r2SCAN predicts that SrCrNiP2 (F222) has an electronic DOS in a window of about ±0.4 eV centered on the Fermi energy of 0.607 states/eV per atom.

evGW0@r2SCAN gives SrIn2P2 (C2/m) a theoretical E_gap of 0.97 eV.

rMS-RPBEl gives a neutral Ga vacancy (site 1 of 3) in Mg6Ga5Al (Immm) (36-atom cell) an electronic DOS in a window of about ±0.4 eV centered on the Fermi energy of 0.357 states/eV per atom.

SevenNet-l3i5 (machine-learned potential) gives F substituting for O (site 2 of 2) in NaHgPO4 (Cmcm) (1 in 16) a ΔE_sub of -0.89 eV.

PBEsol predicts that the (110) surface of AgZnTe2 (I-42d) (6.6 Å film) has an electron work function of 5.50 eV.

SevenNet-l3i5 (machine-learned potential) gives Rb4Au2O (C2/m) a lowest zone-centre optic mode frequency (negative when imaginary) of 34.09 cm-1.

PBEsol gives AgAlSiTe3Se (P1) a B_0 of 34 GPa.

MS-PBEl predicts that Bi substituting for Si in BaSi2 (P4332) (1 in 32) (remark: doubtful: it includes the strain energy of another functional's geometry) has a ΔE_sub of 0.49 eV.